O vacancy plus added NH near the interface between amorphous HfO2 and the amorphous In3GaZn2O8 beneath it, 0.5 Å into the amorphous In3GaZn2O8 from interface 1 | HISS (remark: one site in one model; the passivant doesn't stay bonded at the defect; includes a wider rearrangement of the stack; the same calculation in HSE06 missed its lab check) | defect level (+4/0) above EV of a-In3GaZn2O8 1.48 eV
V_O near the a-Al2O3/a-In3GaZn2O8 interface, 4.2 Å into the amorphous Al2O3 from interface 2, at a site bonded to 3 Al | r²SCAN (remark: one site in one model; one charge is only metastable; not converged with the cell's size; an unsure charge correction; a lower structure may be missing; the same calculation in HSE06 missed its lab check) | defect level (+2/+1) above EV of a-In3GaZn2O8 3.37 eV | defect level (+2/0) above EV of a-In3GaZn2O8 2.95 eV